Calculated properties

crystal  symmetry  functional  result
BaCu₃Zn  P2₁/m  r2SCAN meta-GGA  unscreened plasma energy of free electrons 3.69 eV; least unscreened plasma energy over polarisations 2.20 eV; lowest plasmon 7.78 eV; plasmonic quality −ε1/ε2 at 633 nm 0.65; sunlight absorbed by an opaque piece 38 %; daylight through a 10 nm film 35 %
Cs₂CoTeO₆  C2/m  r²SCAN+U  volume 18.4 Å³/atom
Zr₄SnC₂Bi  P6̄m2  r2SCAN meta-GGA  wavelength (dip in reflectance) 600 nm; reflectance (dip in reflectance) 47 %
Ca3(BO3)P  P63/mmc  r2SCAN meta-GGA  volume 16.4 Å³/atom
RbSrBiCl₆  P3̄1c  r²SCAN+rVV10 shifted to the HSE06 gap  refractive index at long wavelengths 1.75; electronic permittivity 3.07; refractive index at 589 nm 1.79; birefringence at long wavelengths 0.022; birefringence at 589 nm 0.024; Abbe number 25
TlPSe2S  Immm  r²SCAN+rVV10 shifted to the HSE06 gap  calculated onset above band gap 0.06 eV; onset of direct absorption at 10 per μm 2.89 eV; direct absorption at 589 nm 0.96 per μm; efficiency of an ideal solar cell 0.5 μm thick by direct absorption 21.0 %
BaLaCuS₃  Pnma  r²SCAN with spin–orbit coupling  valence spin splitting 0.00 meV; valence spin splitting coefficient α 0.00 eV Å; conduction spin splitting 0.00 meV; conduction spin splitting coefficient α 0.00 eV Å
ScRuPtAl  F4̄3m  r2SCAN meta-GGA  energy of formation -1.03 eV/atom
CrNiGe  P-62m  r2SCAN meta-GGA  states at the Fermi level 0.36 per eV per atom
La₂Y₂CBi₂  I4/mmm  r²SCAN+rVV10  reflectance (450 nm) 38 %; reflectance (550 nm) 36 %; reflectance (633 nm) 32 %; reflectance (650 nm) 31 %
IrCuAl2  Cmme  r2SCAN meta-GGA  elastic constant (C44) 104 GPa; elastic constant (C55) 74.3 GPa; elastic constant (C66) 122 GPa
Rh₂ZrIn  Fm3̄m  r2SCAN meta-GGA  interband ε2 (0.5 eV) 7.3; interband ε2 (0.75 eV) 13; interband ε2 (1 eV) 24; interband ε2 (1.25 eV) 21; interband ε2 (1.5 eV) 17; interband ε2 (2 eV) 13
Sr₂NiRh₃  R3̄m  r2SCAN meta-GGA  mean spins with what they induce (Ni) 1.47 μB
Cu₂InSnS₄  I4̄2m  r2SCAN meta-GGA  interband ε2 (3 eV) 3.6; interband ε2 (5 eV) 6.0
PrPdSb  P63/mmc  r2SCAN meta-GGA  reflectance (450 nm) 38 %; reflectance (550 nm) 44 %; reflectance (633 nm) 51 %; reflectance (650 nm) 52 %
CaBiO₃  P2₁/c  HSE06 hybrid DFT  calculated band gap 1.58 eV